DFT results

DFT-r2SCAN gives BaGa$_2$Si$_4$ [Cmc2$_1$] a mass per unit volume of 4.32 g/cm³, an energy relative to competing phases of -2 meV per atom, an E$_{coh}$ of 4.05 eV atom⁻¹ and a DOS(E$_F$) of 0.06 per eV per atom.

r2SCAN+rVV10 gives the (110) surface of La3Ag [Pm-3m] a γ$_{surf}$ of 0.74 J m-2.

r2SCAN+U gives ZnTaMo$_3$O$_8$ [P2$_1$] an average volume per atom of 12.2 Å3/atom.

G0W0 from r2SCAN predicts that MgZn2Ti2Nb2O12 [R-3] (start: r²SCAN) has a min. E$_g$^dir (G0W0, r2SCAN start) of 5.36 eV and an energy of the minimum direct gap above E$_g$ in r²SCAN-based G₀W₀ of 0.06 eV.

DFT-r2SCAN gives Li$_3$Pd$_2$CuH$_9$ [P$\bar{3}$m1] an E$_{form}$ of -0.23 eV atom⁻¹.

HSE06 with spin-orbit coupling where it matters, averaged at 300 K, over all directions gives Sr3AgHClF3 [Imm2, #44] an average effective mass of holes with the HSE06 hybrid functional of 0.60 m0.

r2SCAN+rVV10 with independent particles and HSE06's gap, where absorption reaches 1 per μm predicts that HfZrCl$_8$ [C2] (gap: HSE06, wavelength: 589, thickness: 500) (remark: by direct transitions alone, 0.13 eV above the indirect gap) has an optical absorption edge taken at α = 1 μm⁻¹ of 4.50 eV.

DFT-r2SCAN gives ZnGeAsP [Cc] a net magnetic moment μ of 0.00 μB per atom.

DFT-r2SCAN predicts that the (0001) surface of KNaCu6S4 [R-3m] has an ionization potential (IP) of 3.18 eV.

strained cells' levels (r2SCAN, without spin-orbit coupling) predicts that Cu2WSe4 [I-42m] (temperature: 900, bands: hse06, carriers: electrons, doping: 19) has an electron deformation potential of 1.4 eV.

DFT-r2SCAN gives BaMgThTiO$_6$ [Pc] a bulk modulus B of 144 GPa.

DFT-r2SCAN gives Co$_4$Be$_{16}$Al$_3$ [P$\bar{4}$3m] a net magnetic moment μ of 0.00 μB per atom.

DFT-r2SCAN predicts that HfTaO$_3$N [Cm] has a mass per unit volume of 9.48 g/cm³ and an E$_{coh}$ of 7.49 eV atom⁻¹.

Boltzmann equation in PET-OMat, on a structure that the potential relaxed and DFT didn't predicts that Cu3FeTa3O12 [R-3] (temperature: 300) (remark: without scattering by spins) has an isotropic average of the lattice thermal conductivity κ$_l$ at room temperature from MLP-based BTE calculations of 8.13 W/(m·K), a MLIP-BTE lattice thermal conductivity κ$_L$ in the best-conducting direction at room temperature of 9.21 W/(m·K), a phonon thermal conductivity κ$_{ph}$ in the direction where it is lowest, from the Boltzmann equation with an ML potential at room temperature of 7.59 W/(m·K), a κ$_L$ anisotropy (max/min) at room temperature from the phonon BTE with an ML potential of 1.21, an orientation-averaged phonon thermal conductivity at room temperature excluding phonon-isotope scattering (BTE with MLIP force constants) of 8.18 W/(m·K) and a MLIP lattice thermal conductivity in the a direction at room temperature from the phonon BTE of 7.59 W/(m·K).

DFT-HSE06 gives Zr$_2$TiGeO$_8$ [I$\bar{4}$2m] a theoretical direct band gap of 3.97 eV.

the Boltzmann equation for a metal (r2SCAN, scaled by Ziman's formula, with PBEsol's spin-orbit correction) gives ScHf4N4 [I4/m] a Ziman resistivity ρ$_e$-ph at T = 77 K (r²SCAN plus SOC correction, if any) of 3.48 uOhm cm.